Calculated properties

When H2 adsorbed on AlN(0001), with NH2 on three in four of the top Al atoms and NH3 on the rest, carrying the product of N-H* + MoOF4 → N-MoOF3* + HF (1.00 nm² cell) is calculated with ωB97M-V//r2SCAN+rVV10 (remark: not checked against measurements; the polar slab has an unscreened field; the precursor's own reaction is doubtful; the reference surface relaxed to a lower form), the molecular adsorption energy (negative if bound) is -0.09 eV.
We ran rev-vdW-DF2//r2SCAN+rVV10 on tetrakis(dimethylamido)hafnium adsorbed on a full inhibitor layer of (dimethylamino)trimethylsilane (bound by SiMe3(NMe2) + H* → SiC3H9* + C2H7N; 3.1 per nm²) on hydroxylated (-111) surface of monoclinic HfO2 with terminal and bridging OH coverages of 2.3 and 2.3 nm⁻², respectively (A = 1.31 nm² per cell) (remark: not checked against measurements) and found that its molecular adsorption energy (negative if bound) is -0.58 eV.
We ran optB88-vdW//r2SCAN+rVV10 on MoCl5 adsorbed on a full inhibitor layer of (dimethylamino)trimethylsilane (bound by SiMe3(NMe2) → SiC5H14N* + ½ H2; 2.0 per nm²) on clean Cu(100) surface (A = 1.01 nm² per cell) (remark: not checked against measurements; the adsorbed precursor is ionized, so this holds only at about one per cell) and found that its molecular adsorption energy (negative if bound) is -1.69 eV.
When H2 adsorbed on Cu2O(100) with 5.6 bridging OH per nm² (a model of copper's native oxide), carrying the product of O-H* + Ru(dmpd)2 → O-Ru(dmpd)* + Hdmpd (A = 1.43 nm² per cell) is calculated with r2SCAN+rVV10 (remark: not checked against measurements; a bond of the adsorbed molecule is much longer than in the gas; the precursor's own reaction is doubtful; the reference surface relaxed to a lower form), the molecular adsorption energy (negative if bound) is -0.22 eV.
We ran rev-vdW-DF2//r2SCAN+rVV10 on tetrakis(dimethylamido)hafnium adsorbed on a full inhibitor layer of butanethiol (bound by BuSH → C4H9S* + ½ H2; 6.1 per nm²), less one molecule per cell, on bare W(110) (1.48 nm² cell) (remark: not checked against measurements; the reference layer relaxed to a lower form) and found that its molecular adsorption energy (negative if bound) is -0.57 eV.
We ran optB88-vdW//r2SCAN+rVV10 on H2 adsorbed on Si(100)-(2×1), with one H on each dimer atom, carrying the product of Si-H* + Ru(EtCp)(dmpd) → Si-Ru(EtCp)* + Hdmpd (A = 1.18 nm² per cell) (remark: not checked against measurements; the reference surface relaxed to a lower form) and found that its molecular adsorption energy (negative if bound) is -0.30 eV.
We ran r2SCAN+rVV10 on H2 adsorbed on hydroxylated monoclinic ZrO2(-111), with 4.5 bridging OH per nm², carrying the product of O-H* + Ru(cymene)(chd) → O-Ru(cymene)(chd·H)* (A = 1.33 nm² per cell) (remark: not checked against measurements) and found that its molecular adsorption energy (negative if bound) is -0.13 eV.
We ran r2SCAN+rVV10 on bis(ethylcyclopentadienyl)ruthenium adsorbed on a full inhibitor layer of (dimethylamino)trimethylsilane (bound by SiMe3(NMe2) + H* → SiC3H9* + C2H7N; 3.3 per nm²), less one molecule per cell, on Si0.5Ge0.5(100) with OH on the Si end and H on the Ge end of each dimer, placed on alternate sides of the row (A = 1.22 nm² per cell) (remark: not checked against measurements; one random arrangement of the alloy) and found that its molecular adsorption energy (negative if bound) is -0.93 eV.
When H2 adsorbed on amorphous MoO3 with 4.1 OH per nm² (a model of molybdenum's native oxide), carrying the product of O-H* + Ru(tmm)(CO)3 → O-Ru(CO)3(tmm·H)* (A = 1.46 nm² per cell) is calculated with r2SCAN+rVV10 (remark: not checked against measurements; one patch of a glass that a learned potential made), the molecular adsorption energy (negative if bound) is -0.24 eV.
We ran rev-vdW-DF2//r2SCAN+rVV10 on bis(ethylcyclopentadienyl)ruthenium adsorbed on a full inhibitor layer of acetic acid (bound by AcOH + OH* → C2H3O2* + H2O; 3.8 per nm²) on disordered RuO2 layer on Ru(0001), with 3.8 OH per nm² (a model of ruthenium's native oxide) (1.57 nm² cell) (remark: not checked against measurements; its electronic state is in doubt; one patch of a glass that a learned potential made) and found that its molecular adsorption energy (negative if bound) is -0.93 eV.
We ran rev-vdW-DF2//r2SCAN+rVV10 on Hf(NO3)4 adsorbed on OH-covered wurtzite CoO(0001) (5.7 bridging OH/nm²) as a model for the native oxide on Co (A = 1.40 nm² per cell) (remark: not checked against measurements; includes a rearrangement of the surface; the adsorbed molecule has a nearly broken bond; this method nearly closes the oxide's gap) and found that its molecular adsorption energy (negative if bound) is -2.36 eV.
We ran ωB97M-V//r2SCAN+rVV10 on dicarbonyl(cyclopentadienyl)(ethyl)ruthenium adsorbed on a full inhibitor layer of acetic acid (bound by AcOH + OH* → C2H3O2* + H2O; 3.4 per nm²) on a-SiO2 slab with 4.1 surface OH per nm² (A = 1.45 nm² per cell) (remark: not checked against measurements; one patch of a glass that a learned potential made; the slab has a lower form) and found that its molecular adsorption energy (negative if bound) is -0.79 eV.
We ran rev-vdW-DF2//r2SCAN+rVV10 on H2 adsorbed on a full inhibitor layer of 2,2,6,6-tetramethyl-3,5-heptanedione (enol) (bound by Hthd + OH* → C11H19O2* + H2O; 1.8 per nm²) on amorphous Al2O3 with 7.2 OH per nm² (1.11 nm² cell) (remark: r2SCAN+rVV10 missed its lab check on layers' densities and losses; one patch of a glass that a learned potential made; the slab has a lower form) and found that its molecular adsorption energy (negative if bound) is -0.10 eV.
We ran rev-vdW-DF2//r2SCAN+rVV10 on tricarbonyl(2,3-dimethylbutadiene)ruthenium adsorbed on bare TaN(100) (cubic, distorted) (A = 1.54 nm² per cell) (remark: not checked against measurements; a structure isn't fully relaxed; includes a rearrangement of the surface; its electronic state is in doubt; the adsorbed molecule has a nearly broken bond; the ideal slab's distortion is peculiar to this cell) and found that its molecular adsorption energy (negative if bound) is -2.61 eV.
We ran HSE06-D3(BJ)//r2SCAN+rVV10 on tetrakis(dimethylamido)hafnium adsorbed on a full inhibitor layer of phenol (bound by phenol → C6H5O* + H*; 1.7 per nm²) on amorphous Si3N4 surface with 4.3 NH2 nm⁻² and 4.3 NH nm⁻² (A = 1.16 nm² per cell) (remark: not checked against measurements; one patch of a glass that a learned potential made; the slab has a lower form) and found that its molecular adsorption energy (negative if bound) is -1.24 eV.
When MoCl5 adsorbed on ruthenium (0001) surface with an ordered (2×2) oxygen adlayer in hcp hollows at 1/4 monolayer coverage (A = 1.01 nm² per cell) is calculated with optB88-vdW//r2SCAN+rVV10 (remark: not checked against measurements), the molecular adsorption energy (negative if bound) is -3.58 eV.
When H2 adsorbed on amorphous WO3 with 4.1 OH per nm² (a model of tungsten's native oxide), carrying the product of Mo(PhEt)2 → Mo(PhEt)* + PhEt (A = 1.46 nm² per cell) is calculated with rev-vdW-DF2//r2SCAN+rVV10 (remark: not checked against measurements; one patch of a glass that a learned potential made; the precursor's own reaction is doubtful), the molecular adsorption energy (negative if bound) is -0.11 eV.
When MoCl5 adsorbed on a full inhibitor layer of 1,2-ethanedithiol (bound by ethanedithiol → C2H5S2* + ½ H2; 3.4 per nm²), less one molecule per cell, on clean (100) surface of TiN (A = 1.78 nm² per cell) is calculated with r2SCAN+rVV10 (remark: not checked against measurements; the reference layer relaxed to a lower form), the molecular adsorption energy (negative if bound) is -4.04 eV.
When HfCl4 adsorbed on a full inhibitor layer of butanethiol (bound by BuSH → C4H9S* + ½ H2; 5.0 per nm²), less one molecule per cell, on (2×1)-O/Mo(110) with 1/2 ML of O at 3-fold sites (A = 1.82 nm² per cell) is calculated with optB88-vdW//r2SCAN+rVV10 (remark: not checked against measurements; the reference layer relaxed to a lower form), the molecular adsorption energy (negative if bound) is -0.58 eV.
When tricarbonyl(trimethylenemethane)ruthenium adsorbed on a full inhibitor layer of butanethiol (bound by BuSH + OH* → C4H9S* + H2O; 5.8 per nm²) on hydroxylated hexagonal La2O3(0001), with 10.0 OH per nm² (1.20 nm² cell) is calculated with ωB97M-V//r2SCAN+rVV10 (remark: not checked against measurements; the slab has a lower form; the surface has many forms, and lower ones may exist), the molecular adsorption energy (negative if bound) is -0.42 eV.